DFT results

Task: estimate the ωB97M-V//ωB97X-D3(BJ) result for gaseous NF3 (name: nitrogen trifluoride) (remark: not checked against measurements).
Answer: AIE 12.44 eV and AEA (highly stretched anion) 1.28 eV

Task: estimate the ωB97M-V/C-PCM//B3LYP-D4 result for the aqueous cleavage of the Si-N bond of Si(NH2)2F-NHSiH3 (a cluster model of silicon nitride) by water (helped by acetic acid) (3 further explicit waters, etchant at 1 mol/L, associative path) (remark: this method missed its lab check; the change with temperature is unreliable; probably overstates the barrier, as another protonated group would leave first; ωB97M-V's Si-N barriers are far below those from measured etch rates).
Answer: common logarithm of the transition-state theory (TST) rate per bond per second in 1 molar etchant at 80 °C 6.0

Q: What does r2SCAN give for titanium diffusing by the vacancy mechanism in copper in No. 225 (substituting for Cu, as a complex with a vacant Cu site) (remark: not checked against measurements)?
A: The barrier to long-range 3D migration is 0.74 eV, the highest transition-state energy among the impurity hops, referenced to the ground-state impurity–vacancy complex is 0.57 eV and the binding energy of the solute–vacancy pair (positive values mean binding) is 0.05 eV.

Q: What does r²SCAN on HSE06 geometries give for the Ti_Si defect in 4H-silicon carbide in No. 186 (4H polytype, charge -1, spin 1/2, on the quasi-cubic site of Si, about C1 symmetry, nucleus: Si with 4 C at 1.83 to 1.90 Å, 3.08 Å from the atom with the most spin, mean of 2 alike) (remark: not fully relaxed; sensitive to the k-mesh; rough, as it's sensitive to the k-mesh; the isotropic part lacks core polarization)?
A: The ²⁹Si isotropic hf coupling (Axx + Ayy + Azz)/3 is -34.1 MHz and the anisotropic ²⁹Si hyperfine constant b (A∥ = a + 2b) is -0.90 MHz.

Q: What does r²SCAN with semicore states give for an O atom (bonded to 3 In and 1 Zn at 2.00 to 2.23 Å) in amorphous In-Ga-Zn oxide (In:Ga:Zn = 2:3:1) (defect-free, quenched sample 1) (remark: such values missed their lab check; a learned potential made the glass)?
A: The ¹⁷O quadrupole coupling C_Q (eQV_zz/h) is 2.46 MHz.

Q: What does transition-state theory on optB88-vdW//r²SCAN+rVV10 give for tricarbonyl(cycloheptatriene)molybdenum adsorbed on a full inhibitor layer of butylphosphonic acid (bound by BuPO3H2 + OH* → PC4H10O3* + H2O; 3.4 per nm²), less one molecule per cell, on amorphous SiO2 with 4.1 OH/nm² (slab cell with a surface area of 1.45 nm²) (remark: not checked against measurements; one patch of a glass that a learned potential made; the slab has a lower form; with estimated vibrations)?
A: The molecular desorption activation energy from the local Arrhenius slope at 250 °C is 0.91 eV, the log10(k_des/s⁻¹) for molecular desorption at 150 °C is 7.0, the log10(k_des/s⁻¹) for molecular desorption at 250 °C is 9.1 and the log10(k_des/s⁻¹) for molecular desorption at 350 °C is 10.5.

Q: What does RPBE + transition-state theory with a kT/h prefactor give for threefold-coordinated Si atom bonded to two Si and one O, close to the Al2O3/Si(001) interface (0.6 Å into the Si from interface 1, the upper (001) face of Si against Al2O3, total charge 0, reaction: Si-H → H in one of that atom's back bonds) (remark: one path at one site in one model; the same calculation in HSE06 missed its lab check)?
A: The log10(kf/s⁻¹) with zero-point energy correction at 125 °C is -10.1 and the log10(kf/s⁻¹) with zero-point energy correction at 400 °C is -0.5.

Q: What does r2SCAN give for an In atom (bonded to 6 O; 3.71 Å from the defect) at an O vacancy holding one H (charge +1; as H on metal; the missing O was bonded to 3 In and 1 Zn; nearest metals In at 2.0 Å, In at 2.2 Å, Zn at 2.2 Å, In at 2.7 Å and In at 3.5 Å) in amorphous In-Ga-Zn oxide (In:Ga:Zn = 5:1:3) (remark: not checked against measurements; a learned potential made the glass; without the cell's charged background, about 0.2 eV higher per unit of positive charge; with the core hole its sign may differ)?
A: The In 1s binding energy shift without final-state effects, relative to the In average in the defect-free film is -0.14 eV and the change in the atom's initial-state In 1s binding energy on introducing the defect is -0.04 eV.